DFT results

diamond-cubic Ge (Fd-3m), B on Ge's site next to N on Ge's site, at the measured lattice, charge 0, atom: Ge with 1 N at 1.96 Å and 3 Ge at 2.47 to 2.52 Å, 2.0 Å from the defect; HSE06 ΔSCF on r²SCAN geometries (remark: such values missed their lab check; one k-point can split like atoms by about 0.3 eV); Ge 2p XPS chemical shift relative to the defect-free host 0.49 eV